Task: estimate the r2SCAN+rVV10 result for a slab model of the orthorhombic Pca21 HfO$_{2}$ (011) surface (free-standing, 8 cation layers) (polar axis c, 1×2 cell, with 3 × (OH⁻ added on the positive face and H⁺ added on the negative face) per 74 Å² cell) (remark: not checked against measurements; it may have no barrier to the lower form; only metastable).
Answer: relative change in interlayer spacing from the bulk value for cation layers 1 and 2 (layer 1 at the positive face of the polarisation) -14.4 %, relative change in interlayer spacing from the bulk value for cation layers 2 and 3 (layer 1 at the positive face of the polarisation) 6.9 %, relative change in interlayer spacing from the bulk value for cation layers 3 and 4 (layer 1 at the positive face of the polarisation) -2.4 %, relative change in interlayer spacing from the bulk value for cation layers 4 and 5 (layer 1 at the positive face of the polarisation) 0.9 %, relative change in interlayer spacing from the bulk value for cation layers 5 and 6 (layer 1 at the positive face of the polarisation) -0.3 % and relative change in interlayer spacing from the bulk value for cation layers 6 and 7 (layer 1 at the positive face of the polarisation) 2.3 %